Simulation summary

According to r2SCAN, the (Be_In + Si_In) complex in zinc-blende indium monophosphide (F-43m, no. 216) (charge 0, Cs symmetry, local vibrational mode: the 7th highest of 12 found about its light atoms, mostly of atoms other than the defect's Be and Si, in a phonon gap) (remark: further local modes may be missing; the cell may be too small) has a share of the mode's kinetic energy (on a P 2.33 Å from the defect's Si) of 0.22, a share of the mode's kinetic energy (on a P 2.34 Å from the defect's Si) of 0.18, a share of the mode's kinetic energy (on a P 2.32 Å from the defect's Si, the higher in share of 2 such) of 0.11, a share of the mode's kinetic energy (on a P 2.32 Å from the defect's Si, the lower in share of 2 such) of 0.10, a share of the mode's kinetic energy (on a P 2.31 Å from the defect's Be) of 0.08 and a share of the mode's kinetic energy (on a P 2.24 Å from the defect's Be, the higher in share of 2 such) of 0.07.